DFT results

We ran HSE06 on Mo on Al's site in a stack of amorphous Al2O3 between Mo(110) electrodes (9.0 Å from the electrode's outer plane at interface 1, in the amorphous Al2O3, at a site bonded to 4 O, 8.9×10¹³ per cm²) (remark: one site in one model; another charge is nearly as low) and found that its charge state at the electrode Fermi level is 1 e, its number of electrons transferred from the defect to the electrode (Bader) is 0.33, its shortest bond distance from the Mo atom, to a neighboring O is 1.81 Å and its Bader charge of the Mo atom is 2.27 e.
We ran r2SCAN on oxygen vacancy defect in an amorphous Al<sub>2</sub>O<sub>3</sub> capacitor with top and bottom TiN(001) electrodes and 5.2 more oxygen atoms per nm² (distance to the outermost electrode plane 7.7 Å, interface 2, in am-Al<sub>2</sub>O<sub>3</sub>, coordination 4 Al, sheet density 8.6×10¹³ cm⁻²) (remark: one site in one model; only metastable here) and found that its charge state at the electrode Fermi level is 2 e, its number of electrons transferred from the defect to the electrode (Bader) is 0.72 and its minimum Al–Al separation across the vacancy is 2.92 Å.
When Al-for-Hf substitution in the TiN(001)/a-HfO<sub>2</sub>/TiN(001) stack (excess O: 5.2 nm⁻²) (distance to the outermost electrode plane 5.6 Å, interface 1, in am-HfO<sub>2</sub>, coordination 7 O, sheet density 8.6×10¹³ cm⁻²) is calculated with r2SCAN (remark: one site in one model), the charge state at the electrode Fermi level is -1 e, the number of electrons transferred from the defect to the electrode (Bader) is -0.35, the Bader charge of the Al atom is 2.60 e and the shortest bond distance from the Al atom, to a neighboring O is 1.85 Å.